First-principles data

Crystal & Case & Theory & Remark & Single-atom removal energy, referenced to an isolated adatom on the surface [eV] \\
\hline
Nb_3 on clean distorted-cubic TaN(100) & lowest form found, unreacted with the surface & r²SCAN+rVV10 & this method missed its lab check; rests on an intact structure that is metastable against reacting with the surface; the program warned about an electronic state; the slab's magnetism may be an artefact; a soft, vacancy-free slab, unlike the real crystal & 1.54 \\
6-atom rhenium nucleus on the clean NiAl(110) surface & lowest form found, unreacted with the surface & r²SCAN+rVV10 & this method missed its lab check; the program warned about an electronic state & 2.69 \\